r2SCAN predicts that NiSi2 (space group Fm-3m) (fluorite-type structure, in tension along [110], other stresses relaxed) has a σ_true (tension, ε = 15%) of 18.8 GPa. PBEsol gives dimolybdenum carbide (Mo2C) (space group No. 60) (ζ-Fe2N type, a < c < b, tensile σ along [001] only, all other stress components zero) (remark: past the first instability in r2SCAN) a σ_true (tension, ε = 15%) of 37.2 GPa, a σ_true (tension, ε = 17.5%) of 38.5 GPa, a σ_true (tension, ε = 20%) of 39.2 GPa, a σ_true (tension, ε = 22.5%) of 39.5 GPa, a σ_true (tension, ε = 25%) of 39.1 GPa and a σ_true (tension, ε = 27.5%) of 37.7 GPa. r2SCAN gives germanium telluride (GeTe) (space group No. 160) (polar rhombohedral structure, in uniaxial strain normal to (0001), lateral lattice held) a σ_true (tension, ε = 1.2%) of 0.35 GPa, a σ_true (tension, ε = 3%) of 0.76 GPa, a σ_true (tension, ε = 6%) of 1.25 GPa, a σ_true (tension, ε = 9%) of 1.54 GPa, a σ_true (tension, ε = 12%) of 1.64 GPa and a σ_true (tension, ε = 13.5%) of 1.71 GPa. RPBE gives Pt (space group Fm-3m) (in tension along [100], other stresses relaxed) (remark: sensitive to the electronic smearing; past the first instability in r2SCAN) a σ_true (tension, ε = 7.5%) of 9.14 GPa, a σ_true (tension, ε = 10%) of 12.1 GPa, a σ_true (tension, ε = 12.5%) of 15.3 GPa, a σ_true (tension, ε = 15%) of 18.3 GPa, a σ_true (tension, ε = 17.5%) of 20.8 GPa and a σ_true (tension, ε = 20%) of 22.6 GPa. r2SCAN predicts that an ordered alloy formed by replacing 1 out of every 16 Ge atoms with S in germanium (Ge) (space group No. 227) (R3m Ge15S cell, zero net charge, [111] tensile loading, transverse and shear stresses relaxed) has a σ_true (tension, ε = 15%) of 9.99 GPa, a σ_true (tension, ε = 17.5%) of 10.4 GPa, a σ_true (tension, ε = 20%) of 10.3 GPa and a σ_true (tension, ε = 22.5%) of 9.49 GPa. RPBE predicts that TiN (space group Fm-3m) (in uniaxial strain normal to (111), lateral lattice held) (remark: past the first instability in r2SCAN) has a σ_true (tension, ε = 12%) of 45.5 GPa. r2SCAN predicts that tungsten (W) (space group No. 223) (A15-type structure, tensile axis [100], uniaxial stress state) has a σ_true (tension, ε = 1%) of 5.55 GPa, a σ_true (tension, ε = 2.5%) of 13.2 GPa, a σ_true (tension, ε = 5%) of 23.9 GPa, a σ_true (tension, ε = 7.5%) of 32.2 GPa, a σ_true (tension, ε = 10%) of 37.7 GPa and a σ_true (tension, ε = 12.5%) of 40.6 GPa. r2SCAN predicts that zirconium nitride (ZrN) (space group No. 225) (relaxed [100] tensile loading at a fixed hydrostatic pressure of 4 GPa, with the pressurized crystal as the stress and strain reference) (remark: past the first instability in r2SCAN) has a σ_true (tension, ε = 10%) of 31.7 GPa, a σ_true (tension, ε = 12.5%) of 33.1 GPa, a σ_true (tension, ε = 15%) of 32.6 GPa and a σ_true (tension, ε = 17.5%) of 31.7 GPa. RPBE gives Mo3Al (space group No. 223) (Cr3Si structure, under uniaxial tensile stress along [110]) a σ_true (tension, ε = 15%) of 25.8 GPa, a σ_true (tension, ε = 17.5%) of 27.2 GPa, a σ_true (tension, ε = 20%) of 27.8 GPa, a σ_true (tension, ε = 22.5%) of 28.0 GPa, a σ_true (tension, ε = 25%) of 27.6 GPa and a σ_true (tension, ε = 27.5%) of 27.0 GPa. r2SCAN gives gallium oxide (Ga2O3) (space group No. 167) (corundum structure, uniaxial tension along [2-1-10], all other stress components relaxed) a σ_true (tension, ε = 1%) of 2.99 GPa, a σ_true (tension, ε = 2.5%) of 7.44 GPa, a σ_true (tension, ε = 5%) of 14.3 GPa, a σ_true (tension, ε = 7.5%) of 20.0 GPa and a σ_true (tension, ε = 10%) of 24.4 GPa. r2SCAN+rVV10 gives tungsten disulfide (WS2) (space group No. 194) (2H, uniaxial tensile stress along [10-10]) a σ_true (tension, ε = 15%) of 23.7 GPa, a σ_true (tension, ε = 17.5%) of 25.7 GPa, a σ_true (tension, ε = 20%) of 27.3 GPa, a σ_true (tension, ε = 22.5%) of 28.4 GPa, a σ_true (tension, ε = 25%) of 29.0 GPa and a σ_true (tension, ε = 27.5%) of 29.0 GPa. RPBE predicts that platinum silicide (PtSi) (space group No. 62) (MnP-type, b < a < c, uniaxial tension along [001], all other stress components relaxed) (remark: in r2SCAN the structure is unstable, or nearly so, even before it's strained) has a σ_true (tension, ε = 1%) of 1.74 GPa, a σ_true (tension, ε = 2.5%) of 4.26 GPa, a σ_true (tension, ε = 5%) of 7.98 GPa, a σ_true (tension, ε = 7.5%) of 11.0 GPa, a σ_true (tension, ε = 10%) of 13.0 GPa and a σ_true (tension, ε = 12.5%) of 14.2 GPa. PBEsol gives chromium disilicide (CrSi2) (space group No. 180) (C40-type structure, tensile axis [10-10], uniaxial stress state) a σ_true (tension, ε = 1%) of 3.80 GPa, a σ_true (tension, ε = 2.5%) of 8.83 GPa, a σ_true (tension, ε = 5%) of 15.5 GPa, a σ_true (tension, ε = 7.5%) of 20.2 GPa, a σ_true (tension, ε = 10%) of 23.5 GPa and a σ_true (tension, ε = 12.5%) of 25.3 GPa. RPBE predicts that hafnium nitride (HfN) (space group No. 225) (tensile axis ∥ [110], all other σij = 0) (remark: past the first instability in r2SCAN) has a σ_true (tension, ε = 20%) of 38.9 GPa, a σ_true (tension, ε = 22.5%) of 40.4 GPa, a σ_true (tension, ε = 25%) of 40.7 GPa, a σ_true (tension, ε = 27.5%) of 40.9 GPa, a σ_true (tension, ε = 30%) of 41.1 GPa and a σ_true (tension, ε = 32.5%) of 41.1 GPa. r2SCAN gives an ordered alloy formed by replacing 1 out of every 8 As atoms with Bi in gallium arsenide (GaAs) (space group No. 216) (F-43m Ga8As7Bi cell, zero net charge, [111] tensile loading, transverse and shear stresses relaxed) a σ_true (tension, ε = 1%) of 1.27 GPa, a σ_true (tension, ε = 2.5%) of 3.06 GPa, a σ_true (tension, ε = 5%) of 5.83 GPa, a σ_true (tension, ε = 7.5%) of 8.21 GPa, a σ_true (tension, ε = 10%) of 10.0 GPa and a σ_true (tension, ε = 12.5%) of 11.2 GPa. r2SCAN gives silicon carbide (SiC) (space group No. 216) (under uniaxial strain perpendicular to (100), in-plane lattice parameters fixed) a σ_true (tension, ε = 1.2%) of 4.94 GPa, a σ_true (tension, ε = 3%) of 12.2 GPa, a σ_true (tension, ε = 6%) of 23.9 GPa, a σ_true (tension, ε = 9%) of 35.0 GPa, a σ_true (tension, ε = 12%) of 45.4 GPa and a σ_true (tension, ε = 15%) of 55.1 GPa. PBEsol gives hafnium disilicide (HfSi2) (space group No. 63) (C49-type, c < a < b, uniaxial tensile stress along [100], other stress components zero) (remark: past the first instability in r2SCAN) a σ_true (tension, ε = 22.5%) of 21.3 GPa. PBEsol predicts that tantalum trialuminide (TaAl3) (space group No. 139) (D0₂₂, [101] uniaxial-stress tension (transverse and shear stresses zero)) has a σ_true (tension, ε = 1%) of 2.55 GPa, a σ_true (tension, ε = 2.5%) of 6.02 GPa, a σ_true (tension, ε = 5%) of 10.9 GPa, a σ_true (tension, ε = 7.5%) of 14.7 GPa, a σ_true (tension, ε = 10%) of 17.3 GPa and a σ_true (tension, ε = 12.5%) of 18.8 GPa. optB88-vdW predicts that antimony telluride (Sb2Te3) (space group No. 166) (tetradymite structure, [2-1-10] tension, transverse and shear stresses relaxed) (remark: past the first instability in r2SCAN+rVV10) has a σ_true (tension, ε = 7.5%) of 3.13 GPa, a σ_true (tension, ε = 10%) of 3.86 GPa, a σ_true (tension, ε = 12.5%) of 4.36 GPa, a σ_true (tension, ε = 15%) of 4.78 GPa, a σ_true (tension, ε = 17.5%) of 5.19 GPa and a σ_true (tension, ε = 20%) of 5.73 GPa. r2SCAN predicts that copper dialuminide (CuAl2) (space group No. 140) (C16-type structure, tensile axis [110], uniaxial stress state) (remark: the structure may change to another form before the highest stress; past the first instability in r2SCAN) has a σ_true (tension, ε = 27.5%) of 14.1 GPa. r2SCAN predicts that tantalum nitride (TaN) (space group No. 189) (ε phase, uniaxial tension along [10-10], other stresses relaxed) has a σ_true (tension, ε = 15%) of 47.2 GPa, a σ_true (tension, ε = 17.5%) of 50.6 GPa, a σ_true (tension, ε = 20%) of 52.1 GPa, a σ_true (tension, ε = 22.5%) of 51.8 GPa and a σ_true (tension, ε = 25%) of 42.5 GPa. PBEsol gives an ordered alloy formed by replacing 1 out of every 8 P atoms with Bi in indium phosphide (InP) (space group No. 216) (F-43m In8P7Bi cell, zero net charge, [111] tensile loading, transverse and shear stresses relaxed) a σ_true (tension, ε = 1%) of 0.93 GPa, a σ_true (tension, ε = 2.5%) of 2.33 GPa, a σ_true (tension, ε = 5%) of 4.59 GPa, a σ_true (tension, ε = 7.5%) of 6.66 GPa, a σ_true (tension, ε = 10%) of 8.41 GPa and a σ_true (tension, ε = 12.5%) of 9.70 GPa. r2SCAN predicts that trimolybdenum silicide (Mo3Si) (space group No. 223) (Cr3Si structure, under uniaxial tensile stress along [110]) (remark: past the first instability in r2SCAN) has a σ_true (tension, ε = 20%) of 31.3 GPa, a σ_true (tension, ε = 22.5%) of 31.8 GPa, a σ_true (tension, ε = 25%) of 32.1 GPa, a σ_true (tension, ε = 27.5%) of 32.0 GPa, a σ_true (tension, ε = 30%) of 31.7 GPa and a σ_true (tension, ε = 32.5%) of 31.2 GPa. RPBE gives sodium chloride (NaCl) (space group No. 225) (tensile axis ∥ [100], all other σij = 0) a σ_true (tension, ε = 1%) of 0.29 GPa, a σ_true (tension, ε = 2.5%) of 0.65 GPa, a σ_true (tension, ε = 5%) of 1.09 GPa, a σ_true (tension, ε = 7.5%) of 1.37 GPa, a σ_true (tension, ε = 8.1%) of 1.42 GPa and a σ_true (tension, ε = 8.8%) of 1.46 GPa. RPBE gives Pd2Al3 (space group P-3m1) (D513 structure, in tension along [2-1-10], other stresses relaxed) (remark: past the first instability in r2SCAN) a σ_true (tension, ε = 15%) of 16.3 GPa, a σ_true (tension, ε = 17.5%) of 17.0 GPa, a σ_true (tension, ε = 20%) of 17.3 GPa, a σ_true (tension, ε = 22.5%) of 17.2 GPa and a σ_true (tension, ε = 25%) of 17.0 GPa.